{"formula": "β-gallium nitride", "case": "uniaxially strained by -0.8% along [110]", "xc": "PBEsol", "static dielectric constant κ": 10.5, "lab value": "unstrained GaN (zincblende, F-43m): static permittivity 9.3"}
{"formula": "ZnBi2PbO6 (zinc bismuth lead oxide)", "sg": "R3", "xc": "PBEsol", "electron effective mass [m₀]": 5.64}
{"formula": "intermetallic CaCu3PdZn2", "sg": "Fmm2", "case": "biaxially strained by +1.6% in the (001) plane", "xc": "SevenNet-0 (machine-learned potential)", "energy difference ΔE with respect to the unstrained lattice [meV/atom]": 2.808, "mean in-plane normal stress in the tension-positive convention [GPa]": 1.707}
{"formula": "Sb2Ga2SSe5", "sg": "Cm", "case": "+0.75% uniaxial strain along [001]", "xc": "rev-vdW-DF2", "mean atomic volume [Å^3/atom]": 24.7}